compound & symmetry & case & theory & remark & result \\
\hline
monoclinic O$_2$Zr & P2$_1$/c, monoclinic & substitutional Bi impurity at the Zr site (Bi$_{\mathrm{Zr}}$), charge 0, spin 1/2, about C1 symmetry, nucleus: Bi with 7 O at 2.13 to 2.43 Å, part of the defect and with the most spin & DD-PBE0 on HSE06 geometries & this charge is never the stable one; the isotropic part lacks core polarization & ²⁰⁹Bi isotropic hyperfine coupling constant A$_{iso}$ 28815 MHz; b for ²⁰⁹Bi (A∥ = a + 2b) 24.0 MHz \\
fourth transition structure for aqueous hydrolysis of Si-N in Si(NH$_2$)F$_2$-N(SiH$_3$)$_2$ with help from NH$_3$, as a cluster model of silicon nitride & - & 3 further explicit waters, etchant at 1 mol/L, associative path; at this point: Si-O forms & ωB97M-V/SMD//B3LYP-D4 & - & Wiberg bond order between the central Si and the leaving N 0.65; net atomic charge of the silicon centre from intrinsic atomic orbitals 1.88 e; partial charge on the leaving nitrogen from intrinsic atomic orbital analysis -1.34 e; forming-bond Si–O Wiberg index 0.14 \\
amorphous mixed oxide of indium, gallium and zinc in the atomic proportions 1:1:2 & - & Ga atom (neighbours O at 1.90, 2.00, 2.03, 2.09 and 2.17 Å; H at 1.72 Å; nearest metal In at 2.93 Å; 1.72 Å from the defect) at interstitial H (charge -1; as H on metal; nearest metals Ga at 1.7 Å, Zn at 2.2 Å, In at 2.2 Å, Zn at 2.8 Å and In at 3.1 Å) & LAK ΔSCF on r²SCAN geometries & not checked against measurements; a learned potential made the glass; usually not the lowest form at this charge; without the cell's charged background, about 0.2 eV higher per unit of positive charge & E$_B$(Ga 2p) − ⟨E$_B$(Ga 2p, defect-free film)⟩ -0.03 eV \\
Si nitride Si-N scission by H$_2$SO$_4$ (Si(NHSiH$_3$)$_3$-NH$_2$ cluster, aqueous phase) & - & associative route in 1 M pre-associated etchant with 3 extra explicit solvent waters, an alternative to the lowest-lying route located & PBE0-D3(BJ)/SMD//B3LYP-D4 & this method missed its lab check; rough, as a constrained structure stands in for a saddle; ωB97M-V's Si-N barriers are far below those from measured etch rates & maximum Gibbs energy rise from the reactants or any minimum to a later transition state at 25 °C 62.7 kJ/mol \\
the W vacancy on Si/W-terminated C11b WSi2(103) & - & ideal cut & RPBE & not checked against measurements; uses lower magnetic states in which it wasn't relaxed; this ideal face wouldn't be stable in equilibrium; may not be converged with the cell's size & effective energy of formation at 300 °C with respect to the bulk stoichiometric crystal -0.79 eV \\
amorphous mixed oxide of indium, gallium and zinc in the atomic proportions 1:2:1 & - & O atom (bonded to 2 Ga and 1 Zn at 1.83 to 1.90 Å), pristine, quenched model 7 & r²SCAN with semicore states & such values missed their lab check; a learned potential made the glass & ¹⁷O quadrupolar coupling constant C_Q 5.84 MHz \\
Ga-N bond breaking by H$_3$PO$_4$(aq) in GaN modeled as a GaF$_2$(H$_2$O)-NHGa(OH)$_2$(H$_2$O) cluster & - & plus 3 explicit H2O, etchant conc. 1 M, route beginning with attachment of the incoming group to the metal & B3LYP-D4/C-PCM & this method missed its lab check; the metal has fewer neighbors than in many solids, so may react far more easily than its film; the metal may hold too few waters; ωB97M-V's barriers on metals are below measured ones; forms with a further bridge, which can be much lower, were left out & G(top) − G(bottom) at 25 °C for the two points that set the ωB97M-V barrier 67.6 kJ/mol \\
amorphous In-Zn-O with In:Zn = 1:5 & - & O atom (bonded to 2 In and 2 Zn at 1.88 to 2.30 Å), pristine, quenched model 3 & LAK on r²SCAN geometries & such values missed their lab check; a learned potential made the glass & ¹⁷O quadrupolar coupling constant C_Q -2.02 MHz \\
CHCN on Al/Cu-terminated η2-CuAl(001) (axis setting b < c < a) & - & - & r²SCAN+rVV10//rev-vdW-DF2 & the same calculation in rev-vdW-DF2 missed its lab check & ΔE$_f$ (vs. CH$_4$(g), NH$_3$(g), H$_2$(g)) 3.09 eV \\
elementary step Rh(hfac)(CO)$_2$* → Rh(CF$_3$C(O)CC(CF$_3$)O)(CO)$_2$* + H* on CH$_3$-precovered Rh(111) (2.5 CH$_3$/nm²) & - & 1.57 nm² cell, hfac: hexafluoroacetylacetonate & harmonic transition-state theory on r²SCAN+rVV10//rev-vdW-DF2 & the same calculation in rev-vdW-DF2 missed its lab check on clean surfaces' barriers; the search may have missed a lower arrangement of the layer; the slab's lower magnetic state isn't used; may be too fast, as any rise to the separated fragments isn't counted & log10 of the forward rate constant in s⁻¹ at 200 °C -3.2; log10 of the forward rate constant in s⁻¹ at 300 °C -0.2; log10 of the forward rate constant in s⁻¹ at 400 °C 1.9; log10 γ (reaction probability per gas-phase collision with the surface, no blocking by the layer, 300 °C) 0.0 \\
zinc-blende GaAs & F-43m & Ga on As's site next to a vacancy of As, charge +2, spin 1/2, about Cs symmetry, nucleus: Ga with 4 Ga at 2.35 to 2.46 Å, part of the defect and with the most spin & r²SCAN on HSE06 geometries & probably depends on the cell's size; the isotropic part lacks core polarization; in a test radical the isotropic part was over 25% off the all-electron value & isotropic hf interaction constant a of ⁶⁹Ga -122 MHz; axial hyperfine coupling constant b of ⁶⁹Ga (with A∥ = a + 2b) 75.0 MHz \\
aqueous-phase [TaO(C$_7$H$_4$O$_3$)(OH)$_2$(H$_2$O)]− & - & distorted octahedral, singlet, ligand bound by 1 carboxyl O and 1 phenolic O; ligand, in any protonation state: salicylate & ωB97M-V/SMD//B3LYP-D4 with no outer waters & - & orbital energy of the HOMO -8.398 eV; E$_{LUMO}$ (possibly a diffuse state) 0.735 eV; solvation free energy (continuum model) -336.8 kJ/mol; dipole moment (origin at the center of mass) 15.75 D \\